DFT results

wurtzite aluminum nitride in P6₃mc, W interstitial (Wᵢ) | HSE06 (remark: a lower state may be missing; the guest may have taken a host atom's site; spin-orbit coupling matters here, and is left out; less sure for a partly filled d or f shell; an unsure finite-size correction; the host's gap may be too narrow; this method missed its lab check) | ε(+5/+4) − Ev 0.42 eV | Ec − ε(+5/+4) 5.18 eV
Al₇BN₈ in Cm, Ti substitutional on Al (TiAl), ordered alloy, Wyckoff position 4b, coordinated by 4 N at an average distance of 1.90 Å | r²SCAN with HSE06 band edges (remark: less sure for a partly filled d or f shell; a charge may not be stable; the carriers may be the host's own; the host's gap may be too narrow; this method missed its lab check) | ε(−1/−2) − Ev 4.79 eV | Ec − ε(−1/−2) 0.30 eV
β-silicon nitride, N monovacancy (VN), N site surrounded by 3 Si atoms averaging 1.73 Å away, m_tot(q = +1) = 0 μB, m_tot(q = 0) = 1 μB | HSE06 | ε(+1/0) − Ev 2.85 eV | Ec − ε(+1/0) 2.92 eV
IGZO (InGaZnO₄) in P2/m, Pt substitutional on Ga (PtGa), ordered-cation model, N↑ − N↓ equivalent to 0 μB at q = +1 and 1 μB at q = 0 | HSE06 | ε(+1/0) − Ev 1.33 eV | Ec − ε(+1/0) 1.69 eV